First-principles data

## Ba2Pt2Al3 (C2/m)
r2SCAN meta-GGA results
Debye temperature from elastic wave velocities: 237.4 K

## W2AlGe3 (Amm2)
RPA@r2SCAN results
energy of mixing ΔE_mix (reference states: WGe2 and WAl2, both in space group I4/mmm): -72.27 meV/atom

## Sb3Se4 (R-3m), P substituting for Se (3-fold site), 1 in 16
DFT-LDA results
remark: doubtful: it includes the strain energy of another functional's geometry
ΔE_sub: 0.41 eV

## ScTiNi2 (P4/mmm), (110) slab, slab thickness = 8.5 Å
HSE06 hybrid DFT results
WF: 3.59 eV

## AgCu2Al (P4mm), neutral Cu vacancy (V_Cu) (9-fold site), 32-atom host supercell
HSE06 hybrid DFT results
DOS within ~0.4 eV of E_F: 0.223 states/eV per atom

## ScHfP2 (I41/amd), (110) slab, slab thickness = 3.7 Å
HISS results
remark: doubtful
DOS within ~0.2 eV of E_F: 0.362 states/eV per atom

## Ta2WMn (Pmma)
DFT (PBEsol) results
formation energy from the elements: -0.14 eV/atom

## AgSbO3 (C2/m), neutral O vacancy (site 2 of 2), 30-atom cell
r2SCAN meta-GGA results
average nearest-neighbor outward relaxation at the defect site: -0.014 Å
largest atomic shift in the host crystal: 1.147 Å

## Pb2CdS3 (P-3m1), neutral Cd-on-Pb antisite, 24-atom cell, from the pure elements
DFT (PBEsol) results
formation energy E_f: 0.17 eV

## ZrSnPtS6 (Cm), sheet, 1 layer
rVV10 results
calculated energy gap: 1.16 eV

## LaTaO4 (I41/a), (101) slab, slab thickness = 9.7 Å
HSE06 hybrid DFT results
average nearest-neighbor distance: 1.948 Å
geometric slab thickness excluding atomic radii: 8.767 Å
shortest interatomic distance: 1.834 Å

## Fe6Co (I4/mmm), (101) slab, slab thickness = 8.3 Å
PBEsol+DMFT results
maximum PM-phase persistent d-shell moment: 2.696 Bohr magnetons
largest instantaneous d-shell moment m_inst: 2.864 Bohr magnetons

## PbO (P63mc), freestanding sheet, N = 4 layers
DFT-LDA results
remark: doubtful
electron affinity χ: 2.81 eV

## LaAuS2 (R-3m)
HSE06 hybrid DFT results
V/N: 31.2 A^3/atom

## CdI2, neutral Cd vacancy (V_Cd) in a sheet, 36-atom host supercell
r2SCAN+D4 results
ionisation energy: 6.71 eV

## CrPd14Ag (P4/mmm), neutral B at an interstitial site (B_i), 32-atom supercell, elemental reference states
HSE06 hybrid DFT results
remark: doubtful: it includes the strain energy of another functional's geometry
formation energy E_f: -1.10 eV